{"compound": "second transition state in the aqueous cleavage of the Si-O bond of Si(OH)3-OH by HCl", "system": "3 further explicit waters, etchant at 1 mol/L, its parts already together, associative path; at this point: Si-O breaks", "method": "ωB97M-V/SMD//B3LYP-D4", "Si-O Wiberg bond order (bond to the leaving group)": 0.23, "intrinsic atomic orbital charge on the central Si [e]": 1.76, "intrinsic atomic orbital charge on the leaving O [e]": -0.73}
{"compound": "clean Ru(0001)", "system": "bis(ethylcyclopentadienyl)ruthenium adsorbed on a full inhibitor layer of benzotriazole (bound by benzotriazole → C6H5N3*; 1.9 per nm²), less one molecule per cell,, 1.57 nm² surface unit cell", "method": "optB88-vdW//r2SCAN+rVV10", "remark": "not checked against measurements", "molecular adsorption energy (negative if bound) [eV]": -1.23}
{"compound": "Mo(110), with half a layer of O in threefold hollows (2×1)", "system": "surface Mo atom (bonded to 2 H, O and 10 Mo; 1.1 Å below the adsorbate-free surface's top heavy atom) beside the adsorbed product of the step H2 → H* + H* (H2 dissociates at a bond to H), coverage 0.89 per nm²", "method": "r2SCAN+rVV10", "remark": "the product may have lower forms", "shortest bond length Mo-H [Å]": 1.86, "longest bond length Mo-H [Å]": 2.06, "bond length Mo-O [Å]": 2.06, "shortest bond length Mo-Mo [Å]": 2.65, "longest bond length Mo-Mo [Å]": 3.22}
{"compound": "hydroxylated monoclinic HfO2(001), with 7.6 bridging OH per nm²", "system": "N atom (in C6H16HfN2; bonded to 2 C and Hf) of the adsorbed product of the step O-H* + O-Hf(NEtMe)3* → (O)2Hf(NEtMe)2* + HNEtMe (earlier: Hf(NEtMe)4 binds at O-H and loses NEtMe as HNEtMe), coverage 0.95 per nm²", "method": "r2SCAN ΔSCF on r2SCAN+rVV10 geometries", "remark": "not checked against measurements; the product may have lower forms", "core-level N 1s binding-energy shift (relative to N bonded to 2 C and Hf in gaseous Hf(NEtMe)4) [eV]": -0.11, "initial-state part of the N 1s shift (relative to N bonded to 2 C and Hf in gaseous Hf(NEtMe)4) [eV]": 0.62, "final-state (screening) part of the N 1s shift (relative to N bonded to 2 C and Hf in gaseous Hf(NEtMe)4) [eV]": -0.73}
{"compound": "Ti(NH)Br3* → Ti(NH)Br2* + Br* on N/Ti-terminated TiN(100)", "method": "optB88-vdW//rev-vdW-DF2", "remark": "this method puts whole depositions too far uphill", "reaction energy (each species adsorbed separately) [eV]": 0.46}
{"compound": "solid Co(tBu-amd)2", "system": "molecular crystal, space group Aea2, 2 formula units per primitive cell", "method": "r2SCAN+rVV10//rev-vdW-DF2", "remark": "the same calculation in rev-vdW-DF2 missed its lab check on differences between like compounds; melting and decomposition are ignored; a very soft mode may overstate the entropy and pressure", "log10 of the vapor pressure in Pa (25 °C)": -2.7, "log10 of the vapor pressure in Pa (75 °C)": 0.5, "log10 of the vapor pressure in Pa (125 °C)": 2.9, "sublimation temperature at a vapor pressure of 1 Torr [K]": 380}
{"compound": "amorphous phase of In-Ga-Zn-O with 3:1:2 cation stoichiometry", "system": "O atom (bonded to 1 Ga and 2 Zn; to 1 In, 1 Ga and 2 Zn without the defect; 3.15 Å from the defect) at an O vacancy (charge +2; the missing O was bonded to 1 In, 1 Ga and 2 Zn; nearest metals Zn at 2.6 Å, Zn at 2.9 Å, Ga at 3.1 Å, In at 3.1 Å and In at 3.4 Å)", "method": "DFT-r2SCAN", "remark": "such values missed their lab check; a learned potential made the glass; includes a lasting rearrangement of the glass", "quadrupole coupling C_Q of ¹⁷O [MHz]": 4.54, "field-gradient asymmetry η": 0.76}
{"compound": "CoCl2 (10-14) surface", "system": "reaction Co(NMe3)2* + 2 Cl* → Co vacancy + CoCl2(NMe3)2(g) at a top Co atom (originally bonded to 5 Cl), surface unit cell of 1.49 nm²", "method": "rev-vdW-DF2//r2SCAN+rVV10", "remark": "not checked against measurements", "desorption energy of the etch product [eV]": 1.17}
{"compound": "surface of amorphous InGaZnO4, initially clean, with HCl adsorbed at an areal density of 7.7 nm⁻²", "system": "surface unit cell of 1.16 nm²", "method": "r2SCAN+rVV10", "remark": "a rebuilt layer, which a real surface needn't reach; from a provisional projection; one patch of a glass that a learned potential made", "mean ICOHP of the intact back bonds to O before the modification (surface In bonded to 1 Cl of the added atoms) [eV]": -4.31, "mean ICOHP of the intact back bonds to O after the modification (surface In bonded to 1 Cl of the added atoms) [eV]": -3.72}
{"compound": "amorphous phase of In-Ga-Zn-O with 5:1:3 cation stoichiometry", "system": "Ga atom (neighbours O at 1.89, 1.91, 2.00 and 2.03 Å; H at 1.73 Å; nearest metal In at 3.08 Å; 1.73 Å from the defect) at an O vacancy holding two H (charge +2; as one H on metal and a hydroxyl; the missing O was bonded to 3 In and 1 Ga; nearest metals Ga at 1.8 Å, In at 2.3 Å, In at 2.3 Å, In at 2.3 Å and In at 3.5 Å)", "method": "LAK on r2SCAN geometries", "remark": "such values missed their lab check; a learned potential made the glass", "quadrupole coupling C_Q of ⁷¹Ga [MHz]": -24.9, "field-gradient asymmetry η": 0.76}
{"compound": "amorphous phase of In-Ga-Zn-O with 2:1:2 cation stoichiometry", "system": "O atom (bonded to 3 In; to 3 In and 1 Ga without the defect; 2.86 Å from the defect) at an O vacancy (charge +2; the missing O was bonded to 2 In and 2 Zn; nearest metals In at 2.4 Å, Zn at 2.7 Å, In at 2.8 Å, Zn at 3.2 Å and In at 3.6 Å)", "method": "DFT-r2SCAN", "remark": "not checked against measurements; a learned potential made the glass; includes a lasting rearrangement of the glass; without the cell's charged background, about 0.2 eV higher per unit of positive charge; with the core hole its sign may differ", "initial-state O 1s binding-energy shift (relative to its element's mean in the defect-free film) [eV]": -0.20, "initial-state O 1s binding-energy shift (relative to the same atom without the defect) [eV]": -0.27}
{"compound": "a-SiC:H with 42 at.% H (modeled as Si40C44H60)", "system": "one N2 molecule, activated complex at the bottleneck of one simulation box, ring composition Si9C9, nearest atom of the unperturbed glass 1.51 Å from the center, minimum guest–host separation r(N···H) = 1.86 Å", "method": "r2SCAN+rVV10", "remark": "the glass is a bond-switching model; the top is approximate, as no saddle converged", "Bader charge of the molecule [e]": -0.11, "bond length in the molecule [Å]": 1.116, "largest displacement of an atom of the glass [Å]": 1.18, "strain energy of the glass [eV]": 1.15}
{"compound": "clean W(110)", "system": "Mo atom (in Cl4Mo; bonded to 4 Cl, and to 2 W of the surface) of the adsorbed product of the step MoCl5 → MoCl4* + Cl*, coverage 0.88 × 10¹⁴ cm⁻²", "method": "RPBE ΔSCF on r2SCAN+rVV10 geometries", "remark": "not checked against measurements; the product may have lower forms; less sure for a transition metal in a compound", "core-level Mo 3d5/2 binding-energy shift (relative to Mo bonded to 6 C in gaseous hexacarbonylmolybdenum, after adding the adsorbate-free surface's work function) [eV]": -2.25}
{"compound": "one H2 molecule on free-standing monolayer 1H-MoS2 with one Mo vacancy", "method": "rev-vdW-DF2 on r2SCAN+rVV10 geometries", "remark": "r2SCAN+rVV10 missed its lab check on the few such cases measured; the molecule can also react with the sheet", "adsorption energy (in its physisorption well, negative if bound) [eV]": -0.045}
{"compound": "ScPdSn", "space_group": "P-62c", "system": "after r2SCAN structural relaxation", "method": "DFT-HSE06", "mean Fermi velocity [×10⁵ m/s]": 3.93}
{"compound": "dissociation of adsorbed CN into C* and N* on Ir(211)", "method": "rev-vdW-DF2", "remark": "this method missed its lab check", "activation barrier from the adsorbed reactant [eV]": 1.18}